Calculated properties

Crystal; Space group; Theory; Average distance from the S site to the atoms in its nearest-neighbour shell [Å]
Bi2S3; P21/m; DFT (r2SCAN); 2.855
C4H6N6S3; C2/c; HSE06+D3; 1.476